First-principles data

Task: estimate the r²SCAN+rVV10 result for rhombohedral PdPtTe₃ (space group R-3).
Answer: permittivity at 633 nm (ε1) -1.6 and permittivity at 633 nm (ε2) 18

Q: What does r²SCAN give for tetragonal Hf₃ZrAu₂ (space group P4mm)?
A: The permittivity at 633 nm (ε1) is 4.0 and the permittivity at 633 nm (ε2) is 20.

Q: What does r²SCAN give for hexagonal NbN (space group P-62m)?
A: The permittivity at 633 nm (ε1) is 14 and the permittivity at 633 nm (ε2) is 13.

Task: estimate the r²SCAN result for Rb2YOsO6 (space group Fm-3m).
Answer: permittivity at 633 nm (ε1) 6.0 and permittivity at 633 nm (ε2) 0.36

Q: What does r²SCAN give for cubic Rh₃Bi (space group Pm-3m)?
A: The permittivity at 633 nm (ε1) is 20 and the permittivity at 633 nm (ε2) is 58.

Q: What does r²SCAN give for MgNi2In4 (space group R-3m)?
A: The permittivity at 633 nm (ε1) is -6.5 and the permittivity at 633 nm (ε2) is 13.

Q: What does r²SCAN give for monoclinic RhSi (space group P2₁/c)?
A: The permittivity at 633 nm (ε1) is 12 and the permittivity at 633 nm (ε2) is 20.

Q: What does r²SCAN give for trigonal Ca₃Ni₂Cu₂As₄ (space group P-3m1)?
A: The permittivity at 633 nm (ε1) is 0.96 and the permittivity at 633 nm (ε2) is 9.4.